First-principles data

| Compound | Space group | Case | Method | Remark | Result | measured |
|---|---|---|---|---|---|---|
| ordered AlP0.5As0.5 | No. 160 | (11-20) surface plane, slab thickness = 7.9 Å | LAK | - | conduction band minimum below the vacuum level 4.02 eV | - |
| ordered Ga0.5Al0.5P | No. 160 | neutral aluminum vacancy defect (Vac_{Al}), relative to the pure elements, supercell of 28 atoms | LDA | doubtful: it includes the strain energy of another functional's geometry | formation energy 3.24 eV | - |
| Ba1 S1 Se1 | No. 9 | (010) surface plane, slab thickness = 9.6 Å | HSE06@PBE | - | calculated direct gap Eg,dir 2.300 eV | - |
| layered LiTiO2 | R-3m | neutral Li vacancy, 28-atom cell, from the pure elements | PBEsol | - | formation energy 1.56 eV | - |
| Cd2 Se3 Zn1 | No. 156 | aluminum-for-zinc substitution (Al_{Zn}) (site 2 of 2), site fraction 1/6 | PBEsol | - | lattice parameter along the a axis 4.196 Å; lattice constant c 20.77 Å; average distance from the impurity site to the 4 nearest atoms 2.472 Å; ΔV_atom/V_atom 1.213 % | - |
| ordered AlAs0.25P0.75 | No. 215 | - | r²SCAN | - | directionally averaged hole effective mass (harmonic mean) 0.335 m_e; arithmetic mean of the Voigt and Reuss shear moduli 49.69 GPa; Young's modulus (Voigt–Reuss–Hill average) 125.2 GPa; maximum phonon frequency at Γ (simulation cell) 427.3 cm^-1; alloy formation enthalpy from the F-43m parent compounds AlP and AlAs 5.273 meV atom⁻¹; Poisson's ratio (Hill) 0.260 | - |
| Ge1 N8 Si1 Sn4 | No. 6 | - | MACE-MPA-0 (machine-learned potential) | - | atomic volume 15.1 Å³ per atom | - |
| InAlN2 | Pmn21 | neutral In interstitial, 32-atom cell, from the pure elements | r²SCAN+D4 | doubtful: it includes the strain energy of another functional's geometry | formation energy 7.51 eV | - |
| ordered MgBr1.5I0.5 | No. 156 | sodium-for-magnesium substitution (Na_{Mg}) (next to 6 Br), site fraction 1/8 | PBE+D3 | doubtful: the moment doesn't fit the electron count, so bands are partly filled on this k-mesh | net spin magnetisation per cell 0.555 Bohr magnetons; largest on-site spin moment 0.071 Bohr magnetons | - |
| Cr1 N2 Ta1 | No. 8 | - | LDA | not the ground state | magnetic moment 0.38 μB per atom | - |
| C1 Ge1 Si1 Sn1 | No. 156 | neutral silicon vacancy defect (Vac_{Si}) (next to 1 C), 32 atoms per supercell | r²SCAN | - | max. displacement of host atoms 0.239 Å | - |
| ordered Hf0.5Zr0.5O2 | No. 11 | (010) surface plane, slab thickness = 3.6 Å | HSE06@PBE | - | conduction band minimum below the vacuum level 1.82 eV | - |
| Mo1 Si6 W2 | No. 21 | (001) surface plane, slab thickness = 13.3 Å | PBE | - | ⟨dNN⟩ 2.509 Å; distance between the top and bottom atomic planes of the slab 11.16 Å; minimum atomic pair distance r_min 2.443 Å | - |
| zinc-blende AlAs | F-43m | (110) surface, 8.1 Å film | PBE | - | surface energy per unit area 0.70 J m-2 | - |
| aluminium chloride (AlCl3) | No. 12 | 2D form, 3-layer | PET-OMAD-S+D3(BJ) (machine-learned potential) | - | energy of cleavage 0.26 J m-2 | - |
| ScIr3 | - | (111) film, about 9 Å thick, with Li for the outermost Sc | PBE | - | electronic DOS in a window of about ±0.2 eV centered on the Fermi energy 0.987 states/eV per atom | - |
| Al3 B1 N4 | No. 215 | - | revPBE | - | atomic volume 9.4 Å³ per atom | - |
| Ge1 O4 Zr1 | No. 65 | (010) surface plane, slab thickness = 10.0 Å | r²SCAN+rVV10 | - | valence band maximum below the vacuum level 7.20 eV | - |
| TiTaAl4 | Amm2 | (010) surface, 5.8 Å film | PET-MAD-S 1.6 (machine-learned potential) | - | surface energy per unit area 1.99 J m-2 | - |
| Ag5HgSn2 | Pm | As substituting for Sn (site 1 of 2), 1 in 8 | PET-MAD-S 1.6 (machine-learned potential) | - | substitutional energy 0.37 eV | - |
| rutile germania | No. 136 | (001) surface plane, slab thickness = 4.4 Å | PBEsol | - | valence band maximum below the vacuum level 6.81 eV | - |
| zinc-blende InP | F-43m | (110) surface, 10.4 Å film | PET-OMat-S (machine-learned potential) | - | surface energy per unit area 0.58 J m-2 | surface energy = 0.86 J/m² ((110) face, fracture surface energy) |
| Ge1 Hf2 N4 | No. 74 | - | PET-OMat-S+D3(BJ) (machine-learned potential) | - | bulk modulus B0 189 GPa | - |
| Hf2ZrTiO8 | Pmm2 | F substituting for O (site 2 of 6), 1 in 16 | SevenNet-l3i5+D3(BJ) (machine-learned potential) | - | substitutional energy -0.45 eV | - |